formula	symmetry	case	method	remark	result
BaLaAgS3	P21/m	(010) surface, 8.5 Å film	BLYP	doubtful: it includes the strain energy of another functional's geometry	surface formation energy 0.6 J/m2
trigonal Hf2 S1	P-3m1	-	GGA-PBEsol	-	DOS near EF (about ±0.4 eV) 0.337 states/eV per atom; isotropic shear modulus μ (Hill approximation) 62.16 GPa; Young's modulus (Voigt–Reuss–Hill average) 163.1 GPa; elastic stiffness constant C11 217.5 GPa; elastic stiffness constant C12 92.61 GPa; elastic stiffness constant C13 115.6 GPa